Calculated properties

compound  case  theory  remark  result
bare m-HfO2(-111) surface  C atom (bonded to 3 H and N; one of 5 alike) of intact adsorbed ZrCp(NMe2)3, 0.76 nm⁻² coverage  r²SCAN+rVV10  -  shortest C–H bond length 1.08 Å; longest C-H bond distance 1.10 Å; C-N bond distance 1.48 Å; z − z(top heavy atom of the adsorbate-free surface) 2.0 Å
surface-hydroxylated m-ZrO2(001) (7.5 OH_br/nm²)  C atom (in C8H24N4Ta; bonded to 3 H and N; one of 8 alike) of the adsorbed product of the step O-H* + Ta(NMe2)5 → O-Ta(NMe2)4* + HNMe2, 0.93 nm⁻² coverage  r²SCAN+rVV10  the product may have lower forms  shortest C–H bond length 1.08 Å; longest C-H bond distance 1.10 Å; C-N bond distance 1.45 Å; z − z(top heavy atom of the adsorbate-free surface) 2.4 Å
clean surface of Al2O3 in the amorphous phase  C atom (bonded to 3 H and Al, and to Al of the surface) of intact adsorbed AlMe3, 0.90 nm⁻² coverage  r²SCAN+rVV10  one small patch, and a learned potential made the glass; at best metastable, as a reacted form is lower  shortest C–H bond length 1.09 Å; longest C-H bond distance 1.10 Å; C-Al bond distance 2.26 Å; interatomic distance of the C-Al bond (adsorbate to substrate) 2.05 Å; z − z(top heavy atom of the adsorbate-free surface) 1.8 Å
clean Cu(111)  C atom (bonded to 2 H and 2 C) of intact adsorbed (3-dimethylaminopropyl)dimethylindium, 1.14 nm⁻² coverage  r²SCAN+rVV10  partly dissociated, with a bond stretched by over 18%; at best metastable, as a reacted form is lower  shortest C–H bond length 1.09 Å; longest C-H bond distance 1.12 Å; shortest C–C bond 1.51 Å; maximum C–C bond length 1.52 Å; z − z(top heavy atom of the adsorbate-free surface) 3.0 Å
clean Ta(110)  C atom (in C2H4; bonded to 3 H and C) of reacted GaEt3 (split into C2H5Ga (on Ta), C2H5 (on Ta), C2H4 (on Ta) and H (on Ta)), 0.81 nm⁻² coverage  r²SCAN+rVV10  other products may be lower  shortest C–H bond length 1.09 Å; longest C-H bond distance 1.13 Å; C-C bond distance 1.51 Å; z − z(top heavy atom of the adsorbate-free surface) 2.6 Å
bare Pt(111)  C atom (in C3H9Si; bonded to 3 H and Si; one of 3 alike) of the adsorbed product of the step SiHMe3 → SiMe3* + H*, coverage 0.94 per nm²  r²SCAN+rVV10  the program warned about the relaxation's electronic state; the product may have lower forms  shortest C–H bond length 1.09 Å; longest C-H bond distance 1.10 Å; C-Si bond distance 1.87 Å; z − z(top heavy atom of the adsorbate-free surface) 3.2 Å
amorphous InGaZnO4 with 6.9 OH groups/nm²  C atom (in C4H12HfN2; bonded to 3 H and N; one of 4 alike) of the adsorbed product of the step O-H* + O-Hf(NMe2)3* → (O)2Hf(NMe2)2* + HNMe2 (earlier: Hf(NMe2)4 binds at O-H and loses NMe2 as HNMe2), 0.86 nm⁻² coverage  r²SCAN+rVV10  one small patch, and a learned potential made the glass; the surface is metastable, as it has a lower form; the product may have lower forms  shortest C–H bond length 1.09 Å; longest C-H bond distance 1.10 Å; C-N bond distance 1.45 Å; z − z(top heavy atom of the adsorbate-free surface) 1.4 Å
bare AlN (10-10) substrate  C atom (in CH3; bonded to 3 H, and to Al of the surface) of reacted AlMe2(OiPr) (split into C4H10AlO (on Al and N) and CH3 (on Al)), 0.59 nm⁻² coverage  r²SCAN+rVV10  other products may be lower  shortest C–H bond length 1.09 Å; longest C-H bond distance 1.10 Å; interatomic distance of the C-Al bond (adsorbate to substrate) 1.98 Å; z − z(top heavy atom of the adsorbate-free surface) 2.0 Å
clean W(110)  C atom (in CH3O; bonded to 3 H and O) of reacted Si(nPr)(OMe)3 (split into C5H13O2Si (on W) and CH3O (on W)), 0.67 nm⁻² coverage  r²SCAN+rVV10  other products may be lower  shortest C–H bond length 1.09 Å; longest C-H bond distance 1.10 Å; C-O bond distance 1.41 Å; z − z(top heavy atom of the adsorbate-free surface) 3.1 Å
α-quartz SiO2(10-10) bearing 7.6 vicinal Si-OH per nm²  C atom (bonded to 3 H and Al; C-Al 1.97 Å) of intact adsorbed AlMe3, 0.76 nm⁻² coverage  r²SCAN+rVV10  -  shortest C–H bond length 1.09 Å; longest C-H bond distance 1.10 Å; z − z(top heavy atom of the adsorbate-free surface) 2.5 Å
bare InP (110) substrate  C atom (in C2H6N; bonded to 3 H and N; one of 2 alike) of reacted Sn(NMe2)4 (split into C6H18N3Sn (on In) and C2H6N (on P)), 0.68 nm⁻² coverage  r²SCAN+rVV10  other products may be lower  shortest C–H bond length 1.09 Å; longest C-H bond distance 1.11 Å; C-N bond distance 1.45 Å; z − z(top heavy atom of the adsorbate-free surface) 1.5 Å
(2×2)-O_hcp/Ru(0001) at θ_O = 0.25  C atom (in a molecule with no bond to the surface; bonded to 3 H and Si; C-Si 1.87 Å) of intact adsorbed SiMe3(OEt), 0.99 nm⁻² coverage  r²SCAN+rVV10  -  shortest C–H bond length 1.09 Å; longest C-H bond distance 1.12 Å; z − z(top heavy atom of the adsorbate-free surface) 1.5 Å